DFT results

formula; symmetry; case; functional; remark; result
Bi₄Sb₂SeTe₈; -; neutral vacant Bi site (Va_Bi) (next to 2 Se and 4 Te) in a sheet, supercell size: 30 atoms; DFT-LDA; doubtful: the cell, or its vacuum, may be too small for this result; E_vac − E_F 5.51 eV
In₄GeS₃; Pmmn; (100) facet, 8.3 Å thick; DFT (PBEsol); -; calculated energy band gap 0.00 eV
CoTa₂Si₂; C2/m; Ni-for-Co substitution (Ni_Co), 1 out of 6; r2SCAN meta-GGA; -; "a-axis lattice constant 9.574 Å; b-axis lattice constant 3.667 Å; c 9.031 Å; average distance from the dopant site to its 4 nearest neighbors 2.233 Å; volumetric strain based on volume per atom 0.140 %"
Pb5S3Se2; Fmmm; Te substituting for S (site 1 of 2), 1 in 9; DSH+SOC; -; "calculated maximum gap around the Fermi energy 0.208 eV; calculated highest occupied to lowest unoccupied eigenvalue gap 0.208 eV"
HgTlCl₃; Pnma; (010) facet, 8.6 Å thick; DFT (PBEsol); -; VBM depth below vacuum 6.69 eV
Zn₃SSe₂; Cc; (010) facet, 11.8 Å thick; DFT (PBEsol); -; calculated energy band gap 1.86 eV
Ir₂HfSc₂; P3̄m1; (112̄0) facet, 8.9 Å thick; r2SCAN meta-GGA; -; E_vac − E_F 3.78 eV
Al₂Mn₂YC; P4/mmm; neutral vacant Mn site (Va_Mn), supercell size: 24 atoms; SCAN+rVV10; -; "average DOS within approximately ±0.4 eV of the Fermi level 0.452 states/eV per atom; spin polarisation near the Fermi level -15.15 %; net magnetic moment of the simulation cell (spin only) 10.43 μ_B; maximum local spin moment 2.352 μ_B"
Ba5Bi2O2; P4/mmm; neutral Ba vacancy (14-fold site), 36-atom cell, from the pure elements; HSE06 hybrid DFT; doubtful: it includes the strain energy of another functional's geometry; ΔE_f 4.74 eV
Rb4IrO4; C2/m; -; DFT-LDA; -; maximum local spin moment 1.526 μ_B
Co₁₂Mo₂WTi; P6̄m2; -; optB88-vdW; -; average DOS within approximately ±0.4 eV of the Fermi level 0.957 states/eV per atom
L12 Pt₃Ti; -; W-for-Ti substitution (W_Ti), 1 out of 8; DFT (PBEsol); doubtful; average DOS within approximately ±0.4 eV of the Fermi level 0.933 states/eV per atom
PtIrBaO₆; P312; (112̄0) facet, 7.9 Å thick; DFT (PBEsol); -; maximum local spin moment 0.569 μ_B
Al₆Ni₃Pt₂Ir; P4mm; -; r2SCAN meta-GGA; doubtful: a reported test of magnetic order or of stability may not show what is said of it; average DOS within approximately ±0.4 eV of the Fermi level 0.378 states/eV per atom
VNbTa₂N₄; P6̄m2; (112̄0) facet, 7.2 Å thick; DFT-LDA; -; calculated energy band gap 0.00 eV
NiRu₂Sc₃; P4/mmm; -; MACE-MPA-0 (machine-learned potential); -; "modulus of rigidity (Hill average) 58.01 GPa; Young's modulus E in the Hill approximation 151.4 GPa; C11 252.9 GPa; C12 70.33 GPa; C13 74.92 GPa; C33 221.2 GPa"
americium oxychloride; P4/nmm; (101) facet, 13.6 Å thick; PBEsol+U; -; maximum local spin moment 5.352 μ_B
AuBi2As; R3m; Ge substituting for As, 1 in 7; vdW-DF-C09; -; average DOS within approximately ±0.4 eV of the Fermi level 0.443 states/eV per atom
Zn₃HgS₄; Pm; As-for-S substitution (As_S) (site 3 of 4), 1 out of 16; r2SCAN+D4; -; energy of substitution 2.80 eV
Sn₄S₃SeTe₄; Cm; neutral vacant Se site (Va_Se), 48-atom supercell, elemental reference states; r2SCAN+SOC; doubtful: it includes the strain energy of another functional's geometry; ΔE_f 0.99 eV
Zn₃Hg₃Se₂Te₄; Pmm2; Cu-for-Hg substitution (Cu_Hg) (site 2 of 3), 1 out of 6; HSE06 hybrid DFT; -; "calculated maximum gap around the Fermi energy 0.717 eV; calculated highest occupied to lowest unoccupied eigenvalue gap 0.000 eV"
In₆N₃PAs₂; Cm; neutral antisite P on the N sublattice (P_N) (site 1 of 3), 36-atom supercell, elemental reference states; DFT (PBEsol); -; ΔE_f -0.71 eV
Ni₂PtMn₂Pd₂; Amm2; -; DFT (PBEsol); not the ground state; "crystallographic density D_x 11.45 g/cm³; avg. NN distance r_NN 2.563 Å; a-axis lattice constant 3.842 Å; b-axis lattice constant 3.783 Å; c 25.34 Å; mean Pt–neighbor distance (12 nearest neighbors) 2.736 Å"
Sc4PAsSb2; Imma; -; PET-OMat-S (machine-learned potential); -; heat of formation -1.14 eV atom⁻¹